Calculated properties

Task: estimate the r2SCAN+rVV10 result for the WTeSe/WSeS vdW heterojunction.
Answer: binding energy between the layers 17.6 meV/Å^2, vertical distance between the layers 3.45 angstrom and interface dipole energy -0.0302 eV

Q: What does r2SCAN+rVV10 give for HfS2 on MoTeSe?
A: The binding energy between the layers is 15.7 meV/Å^2, the vertical distance between the layers is 3.38 angstrom and the interface dipole energy is 0.0587 eV.

Q: What does r2SCAN+rVV10 give for the PtSeS/PtS2 vdW heterojunction?
A: The binding energy between the layers is 14.9 meV/Å^2, the vertical distance between the layers is 3.30 angstrom and the interface dipole energy is 0.0261 eV.

Task: estimate the r2SCAN+rVV10 result for the PdS2/MoSe2 vdW heterojunction.
Answer: binding energy between the layers 16.6 meV/Å^2, vertical distance between the layers 3.29 angstrom and interface dipole energy -0.0294 eV

Task: estimate the r2SCAN+rVV10 result for MoTeS on PtSTe.
Answer: binding energy between the layers 16.9 meV/Å^2, vertical distance between the layers 3.52 angstrom and interface dipole energy 0.272 eV

Task: estimate the r2SCAN+rVV10 result for CdI2 on HfSSe.
Answer: binding energy between the layers 11.4 meV/Å^2, vertical distance between the layers 3.63 angstrom and interface dipole energy -0.0963 eV

Task: estimate the r2SCAN+rVV10 result for the WSSe/MoSe2 vdW heterojunction.
Answer: binding energy between the layers 17.5 meV/Å^2, vertical distance between the layers 3.54 angstrom and interface dipole energy -0.0316 eV

Task: estimate the r2SCAN+rVV10 result for the TiNBr/GaS vdW heterojunction.
Answer: binding energy between the layers 11.5 meV/Å^2, vertical distance between the layers 3.48 angstrom and interface dipole energy -0.00721 eV

Q: What does r2SCAN+rVV10 give for the SiH/SnS2 vdW heterojunction (remark: unreliable, as it has next to no gap)?
A: The binding energy between the layers is 8.05 meV/Å^2, the vertical distance between the layers is 2.77 angstrom and the interface dipole energy is -0.00640 eV.

Q: What does r2SCAN+rVV10 give for the BiTeI/MoSi2N4 vdW heterojunction?
A: The binding energy between the layers is 14.2 meV/Å^2, the vertical distance between the layers is 3.51 angstrom and the interface dipole energy is 0.0813 eV.

Task: estimate the r2SCAN+rVV10 result for the MoSTe/MoTeS vdW heterojunction (remark: unreliable, as it has next to no gap).
Answer: binding energy between the layers 18.6 meV/Å^2, vertical distance between the layers 3.60 angstrom and interface dipole energy -0.432 eV

Task: estimate the r2SCAN+rVV10 result for the BiTeCl/HfSeS vdW heterojunction.
Answer: binding energy between the layers 10.6 meV/Å^2, vertical distance between the layers 3.25 angstrom and interface dipole energy -0.0300 eV

Task: estimate the r2SCAN+rVV10 result for the MoSe2/PtTeS vdW heterojunction.
Answer: binding energy between the layers 16.8 meV/Å^2, vertical distance between the layers 3.37 angstrom and interface dipole energy -0.256 eV

Q: What does r2SCAN+rVV10 give for the WTeS/MoTeS vdW heterojunction?
A: The binding energy between the layers is 17.8 meV/Å^2, the vertical distance between the layers is 3.31 angstrom and the interface dipole energy is -0.0629 eV.

Q: What does r2SCAN+rVV10 give for the TeO2/MoO3 vdW heterojunction (remark: unreliable, as it has next to no gap)?
A: The binding energy between the layers is 11.5 meV/Å^2 and the vertical distance between the layers is 2.64 angstrom.

Task: estimate the r2SCAN+rVV10 result for the ZrSeS/PdS2 vdW heterojunction.
Answer: binding energy between the layers 14.6 meV/Å^2, vertical distance between the layers 3.17 angstrom and interface dipole energy 0.126 eV

Q: What does r2SCAN+rVV10 give for the MoSeTe/MoSi2N4 vdW heterojunction?
A: The binding energy between the layers is 19.0 meV/Å^2, the vertical distance between the layers is 3.63 angstrom and the interface dipole energy is 0.128 eV.

Task: estimate the r2SCAN+rVV10 result for the WTeS/MoxW1−xTe2 (x = 0.25) vdW heterojunction.
Answer: binding energy between the layers 17.8 meV/Å^2, vertical distance between the layers 3.60 angstrom and interface dipole energy 0.135 eV

Task: estimate the r2SCAN+rVV10 result for PbBi2Te4 on SnS2.
Answer: binding energy between the layers 13.2 meV/Å^2, vertical distance between the layers 3.38 angstrom and interface dipole energy -0.168 eV

Task: estimate the r2SCAN+rVV10 result for PtS2 on MoSeS.
Answer: binding energy between the layers 16.1 meV/Å^2, vertical distance between the layers 3.35 angstrom and interface dipole energy -0.00516 eV

Q: What does r2SCAN+rVV10 give for the WSeTe/WS2 vdW heterojunction?
A: The binding energy between the layers is 17.9 meV/Å^2, the vertical distance between the layers is 3.69 angstrom and the interface dipole energy is -0.0882 eV.

Task: estimate the r2SCAN+rVV10 result for the MoO3/BiOBr vdW heterojunction.
Answer: binding energy between the layers 7.98 meV/Å^2 and vertical distance between the layers 3.02 angstrom

Q: What does r2SCAN+rVV10 give for the MoTeS/MoSeTe vdW heterojunction (remark: unreliable, as it has next to no gap)?
A: The binding energy between the layers is 18.2 meV/Å^2, the vertical distance between the layers is 3.59 angstrom and the interface dipole energy is 0.237 eV.

Task: estimate the r2SCAN+rVV10 result for the PtTeS/PtSSe vdW heterojunction.
Answer: binding energy between the layers 15.8 meV/Å^2, vertical distance between the layers 3.29 angstrom and interface dipole energy 0.298 eV

Q: What does r2SCAN+rVV10 give for the WTeSe/ZrSe2 vdW heterojunction?
A: The binding energy between the layers is 15.7 meV/Å^2, the vertical distance between the layers is 3.44 angstrom and the interface dipole energy is -0.105 eV.

Task: estimate the r2SCAN+rVV10 result for the SiH/Sb2Te2Se vdW heterojunction.
Answer: binding energy between the layers 8.76 meV/Å^2, vertical distance between the layers 2.89 angstrom and interface dipole energy -0.0241 eV

Task: estimate the r2SCAN+rVV10 result for the HfS2/ZrSeS vdW heterojunction.
Answer: binding energy between the layers 13.6 meV/Å^2, vertical distance between the layers 3.32 angstrom and interface dipole energy -0.0167 eV

Q: What does r2SCAN+rVV10 give for the MoxW1−xTe2 (x = 0.5)/WS2 vdW heterojunction?
A: The binding energy between the layers is 17.5 meV/Å^2, the vertical distance between the layers is 3.68 angstrom and the interface dipole energy is -0.0519 eV.

Q: What does r2SCAN+rVV10 give for MoSe2 on WTeSe?
A: The binding energy between the layers is 17.4 meV/Å^2, the vertical distance between the layers is 3.52 angstrom and the interface dipole energy is 0.0116 eV.

Q: What does r2SCAN+rVV10 give for ZrS2 on WSTe (remark: unreliable, as it has next to no gap)?
A: The binding energy between the layers is 16.9 meV/Å^2, the vertical distance between the layers is 3.56 angstrom and the interface dipole energy is 0.685 eV.

Task: estimate the r2SCAN+rVV10 result for the TiNBr/InSe vdW heterojunction.
Answer: binding energy between the layers 10.6 meV/Å^2, vertical distance between the layers 3.54 angstrom and interface dipole energy -0.0208 eV

Task: estimate the r2SCAN+rVV10 result for the WSSe/HfSSe vdW heterojunction.
Answer: binding energy between the layers 15.9 meV/Å^2, vertical distance between the layers 3.52 angstrom and interface dipole energy -0.0737 eV